First-principles data

DFT (LDA) run on Ge2SSe (Pmn21) (remark: doubtful: it relaxed to a cell whose proportions differ from the given one's by over 8%) finished: directionally averaged hole effective mass (harmonic mean) = 0.233 m_e
DFT-PBEsol run on calcium ferrite-type Al2CaO4 (Pnma), at a pressure of 12 GPa finished: directionally averaged hole effective mass (harmonic mean) = 1.283 m_e
GLLB-SC run on CdAl2Se4 (I-4), on the lattice of CdAl2S4 finished: directionally averaged hole effective mass (harmonic mean) = 0.406 m_e
vdW-DF-cx run on I2KTl (R-3m), at a pressure of 6 GPa (remark: doubtful: it relaxed to a cell whose proportions differ from the given one's by over 8%) finished: directionally averaged hole effective mass (harmonic mean) = 0.549 m_e
DFT-PBEsol run on BaAsO3 (Fm-3m) (remark: doubtful) finished: directionally averaged hole effective mass (harmonic mean) = 0.638 m_e
DFT-r2SCAN run on CaHMgP (R-3m), ε_biax = -1% in the (0001) plane finished: directionally averaged hole effective mass (harmonic mean) = 0.426 m_e, strain energy per atom = 1.736 meV atom⁻¹, average of the two in-plane principal stresses (tension taken as positive) = -1.413 GPa
DFT-r2SCAN run on CaO12Sr3 (C2), [010], [001] shear strain component = +1.8% finished: directionally averaged hole effective mass (harmonic mean) = 2.221 m_e, strain energy per atom = 0.259 meV atom⁻¹, τ = 0.324 GPa
DFT-r2SCAN run on MgZnSSe (R3m) finished: directionally averaged hole effective mass (harmonic mean) = 0.481 m_e
DFT-PBEsol run on Al3Ge2O14Sr3Ta (P321) (remark: doubtful) finished: directionally averaged hole effective mass (harmonic mean) = 2.942 m_e
rVV10 run on C9H8BrNO2 (P-1), at a pressure of 4 GPa finished: directionally averaged hole effective mass (harmonic mean) = 0.888 m_e
DFT-PBEsol run on AlGaMg4O7 (P63/mmc) finished: directionally averaged hole effective mass (harmonic mean) = 5.823 m_e
DFT-r2SCAN run on CrO12W3 (Cm), at a pressure of 15 GPa (remark: doubtful) finished: directionally averaged hole effective mass (harmonic mean) = 1.558 m_e
DFT-PBEsol run on As2CsO8Ta (C2/m), ε_biax = -1% in the (010) plane (remark: doubtful) finished: directionally averaged hole effective mass (harmonic mean) = 4.462 m_e
vdW-DF-C09 run on F6Ge4S (R3) finished: directionally averaged hole effective mass (harmonic mean) = 1.105 m_e
DFT-PBEsol run on Mg5SSeTe3 (R3m) finished: directionally averaged hole effective mass (harmonic mean) = 0.497 m_e
SCAN run on Cs2Te3 (Cmc21) finished: directionally averaged hole effective mass (harmonic mean) = 1.236 m_e
DFT-PBEsol run on Mg3Pb2S4Se2Zn (P1), ε_biax = +1.5% in the (001) plane finished: directionally averaged hole effective mass (harmonic mean) = 1.156 m_e, strain energy per atom = 1.586 meV atom⁻¹, average of the two in-plane principal stresses (tension taken as positive) = 0.703 GPa
DFT-r2SCAN run on CuLi2S4Ta (Pc) (remark: doubtful) finished: directionally averaged hole effective mass (harmonic mean) = 2.029 m_e
DFT-r2SCAN run on Y6ScInN8 (P2/m) finished: directionally averaged hole effective mass (harmonic mean) = 0.492 m_e
r2SCAN+D3(BJ) run on CdN3 (P21/c) finished: directionally averaged hole effective mass (harmonic mean) = 0.507 m_e
DFT-r2SCAN run on β-CCuNS (R3m) finished: directionally averaged hole effective mass (harmonic mean) = 0.704 m_e
DFT-PBEsol run on As2Ca3 (P63/mmc) finished: directionally averaged hole effective mass (harmonic mean) = 1.387 m_e, Hill-averaged shear modulus G_H = 15.47 GPa, Hill Young's modulus E_H = 40.83 GPa, c11 = 61.13 GPa, c12 = 37.38 GPa
MN12-L run on BMg2N3Zn (P63/mmc) finished: directionally averaged hole effective mass (harmonic mean) = 0.399 m_e
DFT-HSE06 run on Mg2SeS (P-4m2), -3% uniaxial strain along [100] (remark: doubtful) finished: directionally averaged hole effective mass (harmonic mean) = 0.604 m_e